DFT results

[HSE06 hybrid DFT] trigonal Te in P3121, interstitial Pt (remark: this charge state isn't settled): distance from the Pt atom to its nearest neighbour, Te (charge +2) = 2.53 Å, distance from the Pt atom to its nearest neighbour, Te (charge 0) = 2.54 Å
[r2SCAN+rVV10] α-As2Te3 in C2/m, Pt on As's site, on the 4i site with 6 Te neighbours at a mean 2.87 Å (remark: this charge state isn't settled): distance from the Pt atom to its nearest neighbour, Te (charge -1) = 2.68 Å, displacement of the Pt atom from the lattice site (charge -1) = 0.19 Å